formula & case & functional & remark & result \\
\hline
amorphous oxide with a metal composition of In:Ga:Zn = 1:2:1 & Ga atom (bonded to 4 O; 3.58 Å from the defect) at an O vacancy holding two H (charge 0; as two H on metals; the missing O was bonded to 1 Ga and 3 Zn; nearest metals Zn at 1.7 Å, Zn at 1.9 Å, Zn at 1.9 Å, Ga at 2.4 Å and In at 3.5 Å) & HSE06 on r²SCAN geometries & such values missed their lab check; a learned potential made the glass; includes a lasting rearrangement of the glass & gallium-71 quadrupolar coupling C_Q 16.0 MHz \\
cyclo[C(CH3)CH2CH2CH2CH] adsorbed on Si-terminated ZrSi2(021) (axes c < a < b) & - & detailed balance with unit sticking on optB88-vdW//rev-vdW-DF2 & the same calculation in rev-vdW-DF2 missed its lab check on binding energies & log₁₀ of the desorption rate coefficient in s⁻¹ at 200 °C 7.2; log₁₀ of the desorption rate coefficient in s⁻¹ at 300 °C 9.1; log₁₀ of the desorption rate coefficient in s⁻¹ at 400 °C 10.3 \\
amorphous InGaZnO$_4$ with a low mass density of 4.75 g cm⁻³ & O atom (bonded to 1 In, 1 Ga and 1 Zn; 2.97 Å from the defect) at an O vacancy (charge +2; the missing O was bonded to 1 In and 1 Ga; nearest metals In at 2.4 Å, Ga at 2.5 Å, In at 3.0 Å, Ga at 3.3 Å and Zn at 3.3 Å) & HSE06 on r²SCAN geometries & such values missed their lab check; a learned potential made the glass; includes a lasting rearrangement of the glass; the sign means little, as η is near 1 & ¹⁷O quadrupolar coupling constant C_Q 4.37 MHz \\
the aqueous oxidation of the Si-Sn bond of SiH2(OH)-SnH3 (a cluster model of SiGeSn) by H2O2 & 3 further explicit waters, etchant at 1 mol/L, multistep oxidation & r²SCAN-D4/SMD//B3LYP-D4 & this method missed its lab check & Gibbs energy change ΔG for forming the prereaction complex from the separated reactants at 25 °C 17.8 kJ/mol; Gibbs free energy of the first transition state (Si–O formation, Si–Sn cleavage and H transfer) relative to the separated reactants at 25 °C 45.0 kJ/mol; Gibbs free energy change from the separated reactants to the bond-cleaved intermediate bearing a new group on the central atom at 25 °C 37.1 kJ/mol; Gibbs energy of the second transition state relative to the separated reactants (Sn-O forms, O-O breaks and H transfer, 25 °C) 49.0 kJ/mol; free energy of the product complex with respect to the isolated reactants at 25 °C -440.4 kJ/mol \\
substrate-free ZrO$_2$ film 8 cation layers thick, cut parallel to the (011) plane of the monoclinic P21/c crystal & O adatoms bound as peroxide, 3 per 38 Å² on each surface & r²SCAN+rVV10 & not checked against measurements & bond length averaged over cation layer 1 as counted from each of the two surfaces 2.157 Å; bond length averaged over cation layer 2 as counted from each of the two surfaces 2.156 Å; bond length averaged over cation layer 3 as counted from each of the two surfaces 2.150 Å; bond length averaged over cation layer 4 as counted from each of the two surfaces 2.140 Å \\
native oxide of molybdenum, modeled as amorphous MoO$_3$ with 4.1 OH per nm² & reaction O-H* + SiMe3(NMe2) → O-SiMe3* + HNMe2 (SiMe3(NMe2) = (dimethylamino)trimethylsilane), 1.46 nm² surface unit cell, gas-phase pressure of 10 Pa & transition-state theory on optB88-vdW//r²SCAN+rVV10 & r2SCAN+rVV10 missed its lab check on sticking probabilities; a lower, reacted state exists; from a constrained structure, not a true saddle; one patch of a glass that a learned potential made; with estimated vibrations & log10 of the reaction probability per surface collision at 250 °C -1.9 \\
non-crystalline Ta$_2$O$_5$ with 4.7 surface OH groups per square nanometer & reaction O-H* + MoO2Cl2 → O-MoO2Cl* + HCl, supercell area of 1.27 nm² & HSE06-D3(BJ)//r²SCAN+rVV10 & r2SCAN+rVV10 missed its lab check on barriers; a higher saddle may lie on the way; a lower path may exist; a proton moves first, over the path's highest saddle; one patch of a glass that a learned potential made; other bonds change too; the slab has a lower form & transition-state energy (relative to the separated reactants, after a proton's move) -1.38 eV \\
interstitial B at the Σ11 (113)[1-10] symmetric tilt grain boundary in fluorite CoSi2 & 2.13 solute atoms/nm² & LAK + Landauer transport & the same calculation in r2SCAN missed its lab check on pure metals' clean boundaries; may not be converged & excess specific resistance relative to the clean boundary 1.11 fΩ m²; areal resistance 3.17 fΩ m²; electron reflection coefficient R (mean) 71.6 %; ballistic Landauer conductance per unit area 0.2258 ×10¹⁵ S/m² \\